Simulation summary

compound  case  theory  remark  result
O interstitial in 2:1:2 (In:Ga:Zn) amorphous In-Ga-Zn oxide  site hosting a peroxide anion at net defect charge 0, cation–O distances 2.00 Å (Zn) and 2.14 Å (In) for one atom, 1.93 Å (Zn) and 2.27 Å (In) for the other  HSE06  a learned potential made the glass; not checked against measurements, and a related check on crystals missed; a single hole may be bound too weakly; one site in one model; includes a lasting rearrangement of the glass  E_c − ε(−/2−) 0.78 eV; ε(−/2−) − E_v 1.54 eV
vacancy of B beside O on N's site in free-standing monolayer h-BN  -  HSE06  the conduction band edge is a weakly bound state; an unsure charge correction; such values missed their lab check  E_c − ε(−/2−) -0.56 eV